Simulation summary

Crystal, Symmetry, Method, Maximum atom-resolved spin moment [μB]
Na₆NiO₄, Cmc2₁, r2SCAN meta-GGA, 1.600